hexagonal GaN, interstitial Be atom neighboring substitutional As on the N site, charge +2, Cs symmetry, local vibrational mode: the highest of 7 by HSE06 at r²SCAN's lattice (remark: may lie within the host's longitudinal optical band) → harm. freq. 792 cm-1
bare silicon (001) surface with a 2×1 reconstruction, band of the Ge-H stretch of GeH2 bonded to C and Si (the lower in wavenumber of 2 such; one mode per cell) at the reacting site after the step GeH3CH3(g) → GeH2CH3* + H* (at the two atoms of one dimer (bare Si and bare Si)), 2.4 nm² cell by DFT (PBEsol) (remark: the product may have lower forms) → harm. freq. 2036 cm-1
(101)-oriented alpha-cristobalite SiO$_{2}$ with 4.9 Q3 Si-OH surface sites per nm², band of the bend of OH bonded to Si (mixed with the Si-O stretch of OH bonded to Si; the higher in wavenumber of 2 such; 2 modes per cell) at the reacting site after the step Hf-O-H* + HfCl4 → Hf-O-HfCl3* + HCl (earlier: HfCl4 binds at O-H and loses Cl as HCl, then H2O replaces the grafted group's Cl with OH, releasing HCl (three times)), 1.6 nm² cell by r²SCAN+rVV10 (remark: such values missed their lab check in r2SCAN+rVV10; the product may have lower forms) → intensity-weighted band center in the harmonic approximation 929 cm-1
4H-SiC in P63mc, P on C's site next to Si on C's site, 4H polytype, charge +1, Cs symmetry, local vibrational mode: the highest of 3, in a phonon gap by RPBE at r²SCAN's lattice (remark: its lab check passed, but had no case like this) → harm. freq. 676 cm-1
A-type La$_{2}$O$_{3}$, O vacancy neighboring substitutional Si on the La site, charge +3, at a 4-fold site of O, 6-fold site of O and a 4-fold site of O, C1 symmetry, local vibrational mode: the 2nd highest of 4 by PBEsol at r²SCAN's lattice (remark: its lab check passed, but had no case like this) → harm. freq. 794 cm-1
hydroxylated (-111) surface of monoclinic HfO$_{2}$ with 2.3 terminal OH/nm² and 2.3 bridging OH/nm², band of the bend of OH bonded to two Hf (the 3rd highest in wavenumber of 3 such; one mode per cell) at the reacting site after the step O-H* + HfCl4 → O-HfCl3* + HCl, 1.3 nm² cell by rev-vdW-DF2 (remark: such values missed their lab check in r2SCAN+rVV10; the product may have lower forms) → harm. freq. 763 cm-1
clean Ir(111), band of the skeletal bend at C bonded to Co, Ir and O (mixed with the skeletal bend at Co bonded to six C and three Ir; skeletal bend at Ir bonded to C, Co and 9 Ir; the 2nd highest in wavenumber of 3 such; one mode per cell) at the reacting site after the step CoCp(CO)2 → Co(C5H5)(CO)* + CO*, 1.0 nm² cell by DFT (PBEsol) (remark: such values missed their lab check in r2SCAN+rVV10; the product may have lower forms) → harm. freq. 452 cm-1
monoclinic ZrO$_{2}$ in P2$_{1}$/c, substitutional Si on the Zr site neighboring substitutional Ca on the Zr site, charge -2, C1 symmetry, local vibrational mode: the 2nd highest of 3 by RPBE at r²SCAN's lattice (remark: its lab check passed, but had no case like this) → harm. freq. 849 cm-1
bare Ru(0001), band of the antisymmetric Ru-N stretch of NH bonded to three Ru (2 modes per cell) at the reacting site after the step NH2* → NH* + H* (earlier: NH2 is adsorbed alone), 1.0 nm² cell by rev-vdW-DF2 (remark: such values missed their lab check in r2SCAN+rVV10; the product may have lower forms) → intensity-weighted band center in the harmonic approximation 451 cm-1
zinc-blende AlAs in F-43m, substitutional Te on the As site neighboring substitutional C on the As site, charge 0, Cs symmetry, local vibrational mode: the 3rd highest of 13 found about its light atoms, mainly a stretch of Al-C by RPBE at r²SCAN's lattice (remark: further local modes may be missing) → harmonic vibrational frequency (64-site supercell, single k-point) 613 cm-1
zinc-blende GaAs, substitutional Si on the Ga site neighboring substitutional Be on the Ga site, charge 0, Cs symmetry, local vibrational mode: the highest of 6 by PBEsol at r²SCAN's lattice → harmonic vibrational frequency (64-site supercell, single k-point) 487 cm-1
AlN(10-10), with one OH on each top Al and one H on each top N, band of the O-H stretch of weakly hydrogen-bonded OH bonded to Al (3 modes per cell) at the reacting site before the step O-H* + Hf(NMe2)4 → O-Hf(NMe2)3* + HNMe2, 0.9 nm² cell by DFT (PBEsol) → intensity-weighted band center in the harmonic approximation 3616 cm-1